{"compound": "6-atom Pt cluster on the β-Si3N4(10-10) surface terminated by 4.5 NH2 and 4.5 NH per nm²", "system": "lowest form found, unreacted with the surface", "method": "r2SCAN+rVV10", "remark": "this method missed its lab check; a lower flat form between the capping groups may have been missed; rests on an intact structure that is metastable against reacting with the surface; the flat form isn't level", "energy per atom relative to the bulk metal [eV]": 1.75, "binding energy per atom against free atoms (positive if bound) [eV]": 4.36, "energy to split into adsorbed clusters of 4 and 2 atoms [eV]": 2.74, "energy to split into adsorbed clusters of 3 and 3 atoms [eV]": 2.30}
{"compound": "zinc-blende AlAs", "space_group": "F-43m", "system": "O on As's site, charge +1, C3v symmetry, local vibrational mode: the 2nd highest of 5", "method": "r2SCAN", "remark": "the structure may be metastable in r2SCAN; may lie within the host's longitudinal optical band", "harmonic wavenumber [cm-1]": 411, "harmonic wavenumber (64-site cell, one k-point) [cm-1]": 412}
{"compound": "Sn on the Ti site at the (131) twin boundary in C54 TiSi2", "system": "one solute atom per 0.73 nm², with a the shortest axis and c the longest", "method": "PBEsol", "remark": "not checked against measurements", "segregation energy from a substitutional site in bulk TiSi2 (negative if bound) (most stable site) [eV]": -0.50}
{"compound": "Ga-on-Hf substitutional defect near the amorphous HfO2/amorphous InGa3Zn2O8 heterointerface", "system": "0.8 Å into the amorphous HfO2 from interface 2, at a site bonded to 6 O", "method": "HSE06", "remark": "one site in one model", "net spin moment (charge state +1) [μB]": 0.00, "length of the Ga atom's shortest bond, to O (charge state +1) [Å]": 1.803, "intrinsic atomic orbital (IAO) charge of the Ga atom (charge state +1) [e]": 1.06}
{"compound": "(2×1)-reconstructed Si(100) surface with each dimer atom capped by one F", "system": "Ti atom (bonded to 4 N, and to F of the surface) of intact adsorbed Ti(NMe2)4, coverage 0.85 per nm²", "method": "r2SCAN ΔSCF on r2SCAN+rVV10 geometries", "remark": "its lab check passed, but had no case like this; partly dissociated, with a bond stretched by over 18%; its calibration, in a metal, may not carry over; at best metastable, as a reacted form is lower; less sure for a transition metal in a compound", "core-level Ti 2p3/2 binding energy (from the vacuum level of the adsorbate-free surface, calibrated to one measured line) [eV]": 461.92}
{"compound": "reaction EtCpH* → (EtCp)* + H* on Si-terminated NiSi2(111) precovered with 13.0 Si per nm²", "system": "1.15 nm² cell, EtCpH: 1-ethylcyclopentadiene", "method": "r2SCAN+rVV10//rev-vdW-DF2", "remark": "the same calculation in rev-vdW-DF2 missed its lab check on clean surfaces' barriers; the barrier may be too high, as the path starts above the reactants' lowest state; the surface itself rearranges", "energy of the transition state relative to the gas-phase reactant [eV]": -0.18, "energy of the transition state less that on the clean surface, both relative to the gas [eV]": 0.34}
{"compound": "reaction (CH3)2NNH2* → N(CH3)2* + NH2* on Rh(111) precovered with 2.5 Me-amd per nm²", "system": "1.57 nm² cell, Me-amd: N,N'-dimethylacetamidinate", "method": "optB88-vdW//rev-vdW-DF2", "remark": "the same calculation in rev-vdW-DF2 missed its lab check on clean surfaces' barriers; the clean surface's cell may differ in width", "energy of the transition state less that on the clean surface, both relative to the gas [eV]": 0.61}
{"compound": "4H-silicon carbide", "space_group": "P63mc, no. 186", "system": "carbon-vacancy pair (CSi–VSi), on the hexagonal site of Si and the quasi-cubic site of Si, net spin 0 μB at charge 0 and 1 μB at charge -1, in a metastable form at charge -1", "method": "HISS", "remark": "the spin is unsure; may be a broken-symmetry spin state; this method missed its lab check", "transition level above valence band (0/-1) [eV]": 2.02, "transition level below conduction band (0/-1) [eV]": 1.66}
{"compound": "Ga dangling bond with three N back-bonds plus an added Cl atom near the interface between SiO2 and the polar faces of Al0.25Ga0.75N", "system": "0.5 Å into the Al0.25Ga0.75N from interface 1, the metal face, (0001), of Al0.25Ga0.75N against SiO2", "method": "r2SCAN", "remark": "one site in one model; the site was built around H, so may be tight; a lower structure may be missing; the passivant also bonds to other atoms; not checked against measurements", "passivation reaction energy (negative if exothermic) exchanging atoms with Cl2 molecules (Fermi level at mid-gap of Al0.25Ga0.75N) [eV]": -2.28, "passivation reaction energy (negative if exothermic) from HCl, releasing 1/2 H2 (Fermi level at mid-gap of Al0.25Ga0.75N) [eV]": -1.31}
{"compound": "a-SiO2 with 4.1 F atoms/nm²", "system": "etch step (*O)3SiF + CH3F(g) → (*O)2SiF2 + *OCH3 (CH3F breaking the Si-O back bond), at the Si that starts bonded to F at 1.56, O at 1.61, O at 1.62 and O at 1.64 Å, whose 1.61 Å bond breaks, 1.45 nm² cell", "method": "RPBE//r2SCAN+rVV10", "remark": "not checked against measurements; one patch of a glass that a learned potential made; one site of one small amorphous model; other bonds change too; the surface is metastable, as it has a lower form", "reaction energy (from the separated reactants to the product) [eV]": 1.49}
{"compound": "alpha-alumina", "space_group": "R-3c, no. 167", "system": "germanium substitutional on aluminum (GeAl), net spin 1 μB at charge 0 and 0 μB at charge -1", "method": "HISS", "remark": "one charge is never the lowest (negative U); such barriers missed their lab check, and real ones can be far lower", "classical capture barrier from the configuration-coordinate curves (electron capture at charge 0) [eV]": 0.33, "Marcus capture barrier (electron capture at charge 0) [eV]": 0.36, "Marcus capture barrier (hole capture at charge -1) [eV]": 2.16}
{"compound": "rutile TiO2", "space_group": "P42/mnm", "system": "Cr on Ti's site, charge +1, spin 1/2, about C1 symmetry, nucleus: O with 1 Cr at 1.62 Å and 2 Ti at 2.22 Å, 1.62 Å from the atom with the most spin", "method": "r2SCAN on HSE06 geometries", "remark": "in a test radical the isotropic part was over 25% off the all-electron value", "isotropic ¹⁷O hyperfine coupling a [MHz]": 13.2, "axial ¹⁷O hyperfine coupling b (A∥ = a + 2b) [MHz]": 4.03}
{"compound": "non-crystalline Ga-Zn oxide of metal composition Ga:Zn = 1:2", "system": "O atom (bonded to 1 Ga and 3 Zn; 2.54 Å from the defect) at an O vacancy (charge +2; the missing O was bonded to 1 Ga and 2 Zn; nearest metals Zn at 2.3 Å, Zn at 2.6 Å, Ga at 2.9 Å, Zn at 3.1 Å and Zn at 3.1 Å)", "method": "LAK on r2SCAN geometries", "remark": "such values missed their lab check; a learned potential made the glass", "quadrupole coupling C_Q of ¹⁷O [MHz]": -3.03}
{"compound": "ditungsten carbide (W2C)", "space_group": "P-31m, no. 162", "system": "iridium diffusion by exchange with a vacancy, on W's site, paired with a vacancy of W, rich limits set by the pure elements or spontaneous vacancies, ignoring other compounds", "method": "optB86b-vdW on r2SCAN geometries", "remark": "the same calculation in r2SCAN missed its lab check; diffusion in real samples may be far faster", "activation energy of diffusion with equilibrium vacancies (W-rich) [eV]": 4.12, "activation energy of diffusion with equilibrium vacancies (C-rich) [eV]": 4.04}
{"compound": "rock-salt titanium carbide", "system": "beryllium substitutional on titanium (BeTi)", "method": "RPBE", "remark": "not checked against measurements", "relaxation volume [Å³]": -1.3, "slope of the formation energy with tensile biaxial strain in the (001) plane [meV/%]": 29, "slope of the formation energy with tensile strain under uniaxial stress along [100] [meV/%]": 11}
{"compound": "gas-phase ligand-exchange reaction GaH2(CH3) + SiH4 → GaH3 + SiH3CH3", "method": "ωB97M-V//ωB97X-D3(BJ)", "remark": "not checked against measurements", "activation enthalpy at 298 K (from separated reactants, singlet path) [kJ/mol]": 111.8}